First-principles data

At the r2SCAN+rVV10 level, a (101)-oriented surface of PuSbTe in P4/nmm, #129 (Te termination above Sb) shows a WF of 4.9 eV.

According to r²SCAN, a (101)-oriented surface of NdZn2 in Imma, #74 (2 Zn termination above Nd) has a WF of 4.3 eV.

At the r²SCAN level, a (112)-oriented surface of Sc2Mg2PtAuZn2 in P-4m2, #115 (Sc2Mg2PtAuZn2 termination above Sc2Mg2PtAuZn2) shows a WF of 3.9 eV.

At the r²SCAN level, a (110)-oriented surface of PtGe2 (platinum digermanide) in Pnnm, #58 (Ge termination above Ge and 2 Pt) shows a WF of 4.4 eV.

According to r²SCAN, the (110) surface of UNi4Sn in F-43m (ending in half a plane of Ni over UNi2Sn) has a WF of 4.2 eV.

According to r²SCAN, a (11-21)-oriented surface of HfRuP in P-62m, #189 (2 P termination above 2 Hf) has a WF of 3.9 eV.

According to r²SCAN, a (100)-oriented surface of Mn2Co21B6 in Fm-3m, #225 (2 Mn termination above B) has a WF of 3.9 eV.

At the r²SCAN level, a (001)-oriented surface of Ni3Cu in C2/m, #12 (Cu termination above Ni) shows a WF of 4.6 eV.

According to r²SCAN, a (130)-oriented surface of LuNiSn4 in Cmmm, #65 (Sn termination above Sn and Sn) has a WF of 4.4 eV.

At the r²SCAN level, a (11-21)-oriented surface of NiPdSi in P-62m, #189 (2 Si termination above 2 Pd) shows a WF of 5.0 eV.

At the r²SCAN level, a (100)-oriented surface of Y3Ru in Pnma, #62 (2 Y termination above Ru) shows a WF of 2.9 eV.

At the r²SCAN level, a (100)-oriented surface of Co2Ni3Cu in P4/mmm, #123 (half a plane of Ni termination above Co2Cu) shows a WF of 4.4 eV.

According to r²SCAN, a (100)-oriented surface of YRuB2 in Pnma, #62 (Ru termination above 2 B) has a WF of 4.1 eV.

At the r²SCAN level, a (011)-oriented surface of Hf2AlSi2 in Immm, #71 (HfSi termination above HfSi) shows a WF of 4.0 eV.

At the r²SCAN level, a (0001)-oriented surface of ZrIr3B4 in P63/m, #176 (B termination above ZrIr3B3) shows a WF of 4.8 eV.

At the r²SCAN level, a (111)-oriented surface of CsCl-type ScAl (Sc termination above Al) shows a WF of 2.5 eV.